Q: What does detailed balance with unit sticking on RPBE//rev-vdW-DF2 give for MoCl3 adsorbed on Si-terminated hexagonal MoSi2(10-11) (remark: the same calculation in rev-vdW-DF2 missed its lab check on binding energies; the surface itself rearranges; some starts fell apart, so it may be short-lived)?
A: The lg(k_des/s⁻¹) at T = 200 °C is -2.5, the lg(k_des/s⁻¹) at T = 300 °C is 1.1 and the lg(k_des/s⁻¹) at T = 400 °C is 3.7.